Calculated properties

Calculations on gaseous GeMe(iPr) (name: isopropyl(methyl)germanium) with ωB97M-V//ωB97X-D3(BJ) (remark: not checked against measurements) yield an electron affinity (adiabatic) of 0.60 eV. Calculations on the reaction Al(CH3CH(CH2)CH3)(CH2CHCH2)* → Al(CH3CH(CH2)CH3)* + CH2CHCH2* on Al/Ni-terminated NiAl(110) with harmonic transition-state theory on RPBE//rev-vdW-DF2 (remark: no saddle was found on the path) yield a 200 °C forward rate constant, log10(k/s⁻¹) of 8.7, a 300 °C forward rate constant, log10(k/s⁻¹) of 9.5, a 400 °C forward rate constant, log10(k/s⁻¹) of 10.0 and a log10 of the reverse rate constant in s⁻¹ at 300 °C, per site at unit coverages of 9.6. Calculations on the gas-phase dissociation Hthd → (CH3)3CC(OH)CHCO + tBu (parent molecule: 2,2,6,6-tetramethyl-3,5-heptanedione (enol)) with PBE0-D3(BJ)//ωB97X-D3(BJ) (remark: not checked against measurements) yield a BDE at 0 K of 3.41 eV. With B3LYP-D4/C-PCM with no outer waters, we obtain for aqueous [Ta(OH)4(H2O)2]⁺ (distorted octahedral, singlet) an internuclear distance between the most positively charged H and the O bonded to it of 0.972 Å, a zero point energy EZP of 262.7 kJ mol⁻¹ and a CN(Ta) of 6. With transition-state theory on rev-vdW-DF2//r2SCAN+rVV10, we obtain for the reaction Ru(dmbd)(CO)3 → Ru(dmbd)(CO)2* + CO (Ru(dmbd)(CO)3 = tricarbonyl(2,3-dimethylbutadiene)ruthenium) on H-passivated Si(100)-2×1 with each dimer atom bonded to one H (1.18 nm² cell, gas at 10 Pa) (remark: this method missed its lab check on sticking probabilities; with estimated vibrations) a log10(net TOF / s⁻¹) at 150 °C, without competing reactions of -14.3, a log10(net TOF / s⁻¹) at 250 °C, without competing reactions of -11.6, a log10(net TOF / s⁻¹) at 350 °C, without competing reactions of -9.7 and a log10(net TOF / s⁻¹) at 450 °C, without competing reactions of -8.3. Calculations on a two-atom system of uncharged In and Cs in free space (lowest electronic state found, positive if the Cs end is positive) with scalar-relativistic r2SCAN yield a dipole moment at R = 0.35 Å of 5.43 D, a dipole moment at R = 0.4 Å of 5.70 D, a dipole moment at R = 0.45 Å of 1.37 D, a dipole moment at R = 0.5 Å of 0.85 D, a dipole moment at R = 0.6 Å of -0.62 D and a dipole moment at R = 0.7 Å of 1.53 D. With r²SCAN, we obtain for an O vacancy near the interface of HfO2 on Si(001) (3.8 Å into the amorphous HfO2 from interface 1, the upper (001) face of Si against HfO2, at a site bonded to 4 Hf) (remark: one site in one model; one charge is only metastable; not converged with the cell's size; a lower structure may be missing; the same calculation in HSE06 missed its lab check) an Et − Ev (+2/+1), Si of 1.72 eV and an Et − Ev (+2/0), Si of 1.65 eV. With rev-vdW-DF2, we obtain for the transition state for diffusion of Si into the Al/Sc-terminated Al3Sc(111) surface (1.1 Si atoms/nm², between its most stable site on the surface and that up to 2.15 Å deep) (remark: the saddle leads to a state with a displaced host atom) a maximal displacement magnitude among host atoms of 1.26 Å and an E_strain(host) of 1.20 eV. With r²SCAN, we obtain for the asymmetric Σ3 (11-1)/(-1-15)[1-10] tilt grain boundary in CsCl-type RuAl a nearest-neighbour Al–Al spacing (minimum) of 2.70 Å, a minimum Al–Ru separation of 2.47 Å and a nearest-neighbour Ru–Ru spacing (minimum) of 2.31 Å. Calculations on an O atom (bonded to 2 In and 2 Zn; 3.85 Å from the defect) at interstitial H (charge -1; as H on metal; nearest metals Ga at 1.6 Å, In at 2.9 Å, Zn at 2.9 Å, In at 3.1 Å and Zn at 3.1 Å) in InGaZnO4 (amorphous, low density, 4.75 g/cm³) with LAK on r2SCAN geometries (remark: such values missed their lab check; a learned potential made the glass; the structure isn't a minimum in HSE06; usually not the lowest form at this charge; includes a lasting rearrangement of the glass) yield a C_Q(¹⁷O) of -2.88 MHz. Calculations on the reaction O-H* + HfCp(NMe2)3 → O-Hf(C5H5)(NMe2)2* + HNMe2 (HfCp(NMe2)3 = (cyclopentadienyl)tris(dimethylamido)hafnium) at a full inhibitor layer of (dimethylamino)trimethylsilane (bound by SiMe3(NMe2) + H* → SiC3H9* + C2H7N; 2.5 per nm²), less one molecule per cell, on amorphous HfO2 with 6.7 OH per nm² (1.19 nm² cell, gas at 10 Pa) with transition-state theory on optB88-vdW//r2SCAN+rVV10 (remark: not checked against measurements; one patch of a glass that a learned potential made; with estimated vibrations) yield an Ea(from adsorbed state, 250 °C) in the Arrhenius rate law of 0.63 eV, a log10 of the surface reaction rate constant relative to the adsorbed state, k in s⁻¹, T = 250 °C of 4.3 and a decadic logarithm of the reaction probability per incident molecule at 250 °C of -5.6. With GGA-PBEsol, we obtain for zb-AlN:Mg,Ta with Mg on 33.3% and Ta on 16.7% of cation sites (stress-free, one quasi-random Al24Mg16Ta8N48 cell) (remark: not checked against measurements) an energy referenced to the wurtzite polymorph of 84.6 meV per formula unit. Calculations on the band of the torsion of OH bonded to Si (one mode per cell) at the reacting site before the step O-HfCl3* + N2H4 → O-HfCl2(NHNH2)* + HCl (earlier: HfCl4 binds at O-H and loses Cl as HCl) on low-cristobalite SiO2(101) (single-silanol coverage: 4.9 nm⁻²) (1.6 nm² cell) with r2SCAN+rVV10 (remark: not checked against measurements) yield an infrared band strength per cell for out-of-plane polarisation of 3.4 km/mol. With binary-encounter-Bethe (BEB) theory on Hartree-Fock orbitals with an ωB97M-V threshold, we obtain for gaseous Zn(SiMe3) (name: (trimethylsilyl)zinc) (remark: not checked against measurements) a total electron ionization cross section at 50 eV of 15.5 Å², a total electron ionization cross section at 70 eV of 16.0 Å², a total electron ionization cross section at 100 eV of 15.2 Å², a total electron ionization cross section at 200 eV of 11.9 Å², a total electron ionization cross section at 500 eV of 7.05 Å² and a total electron ionization cross section at 1000 eV of 4.35 Å². With r2SCAN ΔSCF on r2SCAN+rVV10 geometries, we obtain for a C atom (bonded to H, 2 C and Ru, and to 2 Ru of the surface) of intact adsorbed (benzene)(1,3-cyclohexadiene)ruthenium on bare Ru(0001) surface (coverage 0.99 per nm²) (remark: not checked against measurements; partly dissociated, with a bond stretched by over 18%; at best metastable, as a reacted form is lower) a core-level C 1s binding-energy shift (relative to C bonded to H, 2 C and Ru in gaseous Ru(C6H6)(chd), 1.42, 1.43 and 2.13 Å from its heavy neighbours, after adding the adsorbate-free surface's work function) of 0.00 eV, an initial-state part of the C 1s shift (relative to C bonded to H, 2 C and Ru in gaseous Ru(C6H6)(chd), 1.42, 1.43 and 2.13 Å from its heavy neighbours, after adding the adsorbate-free surface's work function) of 2.70 eV and a final-state (screening) part of the C 1s shift (relative to C bonded to H, 2 C and Ru in gaseous Ru(C6H6)(chd), 1.42, 1.43 and 2.13 Å from its heavy neighbours, after adding the adsorbate-free surface's work function) of -2.70 eV. With HSE06 (partly with r2SCAN force constants) + T-matrix and Boltzmann transport, we obtain for Mo on Al's site in alpha-Al2O3 [R-3c] (charge +3, no free-carrier scattering, averaged over directions) (remark: the same calculation in r2SCAN missed its lab check on dopants that give free carriers; the defect's scattering is probably a little low; may not be converged in the phonon mesh) a lattice thermal conductivity at 300 K for a defect concentration of 1 × 10¹⁷ cm⁻³ of 37.3 W/(m·K), a phonon thermal conductivity at 300 K and a defect density of 1 × 10¹⁸ cm⁻³ of 37.1 W/(m·K), a lattice thermal conductivity at 300 K for a defect concentration of 1 × 10¹⁹ cm⁻³ of 34.9 W/(m·K), a 300 K lattice thermal conductivity at a defect density of 1E20 cm-3 of 25.0 W/(m·K) and a phonon thermal conductivity at 300 K and a defect density of 1 × 10²¹ cm⁻³ of 11.7 W/(m·K). Calculations on As-doped Ge (Fd-3m, 6.8×10²⁰ cm⁻³, 1.56 at.% substitutional As) (periodic array of neutral dopants, at the undoped r2SCAN lattice, no spin-orbit coupling, conduction band edge taken at L) with LAK on r2SCAN geometries (remark: not checked against measurements) yield a Γ-valley offset from the conduction band edge in the undoped material of 0.032 eV, a Γ-valley energy relative to the conduction band edge (doped minus undoped) of -0.029 eV, a height of the valley at 0.81 of the Γ-to-X distance above the bottom of the conduction band in the pure host of 0.301 eV and a Δ(E_valley − Ec), doped minus undoped, for the CB valley at 0.81 of Γ→X of 0.005 eV. Calculations on Bi_ad on free-standing ML h-BN with rev-vdW-DF2 (remark: such values missed their lab check) yield a (+/0) defect level above the top of the valence band of 0.09 eV, a vacuum-aligned ε(+1/0) of -5.88 eV, a (0/-) defect level above the top of the valence band of 3.96 eV and a vacuum-aligned ε(0/-1) of -2.01 eV. Calculations on fcc Rh symmetric tilt Σ5 (210)/[001] GB with Ru solute (one solute atom per 0.81 nm²) with RPBE (remark: only its sign in r2SCAN was checked against measurements) yield a Rice-Wang change in work of separation per solute atom, solute left in its as-cleaved position (negative if embrittling) of 0.25 eV. Calculations on an O atom (bonded to 1 In and 2 Ga; 4.00 Å from the defect) at interstitial H (charge -1; as H on metal; nearest metals In at 2.0 Å, Ga at 2.1 Å, In at 2.2 Å, Ga at 2.6 Å and Ga at 3.0 Å) in a-InGaZnO (In:Ga:Zn = 2:2:1) with HSE06 on r2SCAN geometries (remark: such values missed their lab check; a learned potential made the glass; usually not the lowest form at this charge) yield a C_Q(¹⁷O) of -4.51 MHz. Calculations on cyclo[C(CHCH)CHCHCHCHCH] adsorbed on Mo(321) with optB88-vdW//rev-vdW-DF2 (remark: the same calculation in rev-vdW-DF2 missed its lab check) yield a formation energy (reference species: CH4(g), H2(g)) of 5.72 eV. With r2SCAN+rVV10, we obtain for Mn on In's site in zinc-blende InAs [F-43m] a Bader charge on Mn for defect charge state q = 0 of 0.95 e and a Bader charge on Mn for defect charge state q = -1 of 0.95 e. With PBE0-D3(BJ)//ωB97X-D3(BJ), we obtain for the gas-phase dissociative electron attachment e⁻ + ZnH(SMe) → ZnH + SMe⁻ (remark: not checked against measurements) a 0 K thermochemical threshold energy of 1.57 eV. Calculations on electron-impact cracking of NCO gas to CO⁺ + N + 2e⁻ (parent molecule: the neutral radical of the isocyanato ligand) with PBE0-D3(BJ)//ωB97X-D3(BJ) (remark: not checked against measurements) yield a 0 K thermochemical threshold energy of 16.84 eV.